Calculated properties

BaBiO3 [Pm-3m], (100) surface by r²SCAN → surface energy 0.66 J/m2
triclinic Nb3FeBi6O18 [#1], (10-1) facet by r²SCAN → surface energy 0.80 J/m2
triclinic RhAl15Y16O48 [#2], (1-10) facet by r²SCAN → surface energy 1.67 J/m2
cubic Zn7CuY16S32 [#215], (100) facet by r²SCAN → surface energy 0.58 J/m2
Ga2S5 [C2/m], (20-1) surface by r²SCAN+rVV10 → surface energy 0.15 J/m2
Zr2Ge [I4/mcm], (112) surface by r²SCAN → surface energy 1.96 J/m2
CdI2-type palladium ditelluride, (0001) facet by r²SCAN+rVV10 → surface energy 0.37 J/m2
triclinic W8MgBa7N24 [#1], (100) facet by r²SCAN (remark: may be polar) → surface energy 0.71 J/m2
tetragonal AgCu2Y2 [#127], (210) facet by r²SCAN+rVV10 → surface energy 1.41 J/m2
cubic CaSr3O4 [#221], (310) facet by r²SCAN → surface energy 0.87 J/m2
tetragonal Sn7CrBa24O40 [#82], (103) facet by r²SCAN (remark: perhaps lowered by a distortion) → surface energy 0.84 J/m2
orthorhombic Ni3O4 [#65], (010) facet by r²SCAN (remark: may be polar) → surface energy 1.34 J/m2
Ca4MgCu [F-43m], (511) surface by r²SCAN → surface energy 0.64 J/m2
hexagonal In4Pt4Y [#194], (10-12) facet by r²SCAN → surface energy 1.19 J/m2
tetragonal Ca4As2S [#122], (100) facet by r²SCAN+rVV10 (remark: may be polar) → surface energy 1.14 J/m2
PtTe7Se32 [P1], (110) surface by r²SCAN+rVV10 (remark: perhaps lowered by a distortion) → surface energy 0.19 J/m2
rhombohedral Fe4NiCdO8 [#160], (01-12) facet by r²SCAN+U (remark: may be polar) → surface energy 1.31 J/m2
tetragonal Cr4Mo5 [#139], (411) facet, no spin by LDA → surface energy 3.35 J/m2
Cu4HfTe4 [P-43m], (100) surface by r²SCAN+rVV10 → surface energy 0.45 J/m2
BeSnAsP [Cc], (22-3) surface by r²SCAN+rVV10 → surface energy 1.11 J/m2
hexagonal Cu9Mg2La [#194], (10-11) facet by r²SCAN → surface energy 1.39 J/m2
tetragonal GaCu3Se4 [#121], (110) facet by r²SCAN → surface energy 0.47 J/m2
hexagonal BiPtBa [#187], (0001) facet by r²SCAN+rVV10 → surface energy 0.85 J/m2
monoclinic Al7Ag4 [#12], (20-3) facet by r²SCAN → surface energy 0.91 J/m2
monoclinic Ge5Se7 [#12], (10-1) facet by r²SCAN+rVV10 → surface energy 0.24 J/m2
orthorhombic AlV5C2 [#71], (015) facet by r²SCAN → surface energy 2.74 J/m2
orthorhombic Ta3BiO9 [#62], (100) facet by r²SCAN → surface energy 0.98 J/m2
tetragonal ZnK2GeTe4 [#121], (100) facet by r²SCAN+rVV10 → surface energy 0.33 J/m2
tetragonal Ni2LaP2 [#139], (101) facet, no spin by PBEsol → surface energy 1.28 J/m2
cubic ReW3 [#225], (110) facet by r²SCAN → surface energy 3.35 J/m2
tetragonal CuZr2Sb3 [#115], (001) facet by r²SCAN+rVV10 → surface energy 0.89 J/m2
LaNiAsH [P4/nmm], (201) surface, no spin by r²SCAN → surface energy 1.07 J/m2